Calculated properties

DFT-r2SCAN gives Li2PbGeS3Se (space group Cm, #8) (under biaxial strain of +1% in the (010) plane) a longest Li–neighbour distance in the first coordination sphere of 2.586 Å and a strain component in the direction normal to (010) of -0.686 %. DFT-PBEsol gives LiO (space group C2/m, #12) (under 1.5 GPa pressure) a longest Li–neighbour distance in the first coordination sphere of 2.031 Å and a change in cell volume of -1.996 %. DFT-PBEsol gives Cs2Li3I5 (space group C2/m, #12) (under 4 GPa pressure) a longest Li–neighbour distance in the first coordination sphere of 3.073 Å and a change in cell volume of -17.73 %. DFT-r2SCAN predicts that RbLiCdO2 (space group C2/m, #12) (under biaxial strain of +3% in the (001) plane) has a longest Li–neighbour distance in the first coordination sphere of 2.073 Å and a strain component in the direction normal to (001) of -2.411 %. HSE06+D3 gives LiYCl4 (space group C2/m, #12) (uniaxial [010] strain of +1%) a longest Li–neighbour distance in the first coordination sphere of 2.665 Å and an average strain perpendicular to the loading direction of -0.236 %. DFT-r2SCAN gives Li2H4O2BrI (space group Pmm2) (+0.5% uniaxial strain along [001]) a longest Li–neighbour distance in the first coordination sphere of 2.051 Å and an average strain perpendicular to the loading direction of -0.159 %. DFT-r2SCAN gives Li3Cl2At (space group Imm2, #44) (under biaxial strain of +2.4% in the (001) plane) a longest Li–neighbour distance in the first coordination sphere of 2.424 Å and a strain component in the direction normal to (001) of -4.548 %. r2SCAN+D3(BJ) gives LiHgBr3 (space group C2/m, #12) (under biaxial strain of +0.5% in the (001) plane) a longest Li–neighbour distance in the first coordination sphere of 2.754 Å and a strain component in the direction normal to (001) of -0.369 %.